First-principles data

compound	symmetry	method	remark	ΔH_mix relative to Cd4ZnS4Te (Imm2) and Cd4ZnSe4Te (Imm2) [meV atom⁻¹]
Cd4ZnSe2S2Te	C2, monoclinic	HSE06	doubtful: it includes the strain energy of another functional's geometry	2.531